First-principles data

crystal, space group, functional, computed band gap [eV]
NaEu₃Ti₄O₁₂, Pm, HSE06, 0.00